DFT results

crystal & space group & case & functional & result \\
\hline
hydrolysis TS of the V-O bond in the V$_2$O$_5$ cluster model VO(OH)$_2$-OVO(OH)$_2$, solvated in water & - & 3 further explicit waters, in pure water, hydrolysis; at this point: V-O breaks & B3LYP-D4/C-PCM & absolute value of the imaginary frequency 56 cm^-1 \\
ordered Mg$_{0.125}$Zn$_{0.875}$Se & F-43m & B$_\text{i}$ center, chemically ordered alloy & HSE06 hybrid DFT & minimum B–Zn interatomic distance in charge state +1 1.94 angstrom; minimum B–Se interatomic distance in charge state 0 1.86 angstrom; minimum B–Se interatomic distance in charge state -1 1.94 angstrom \\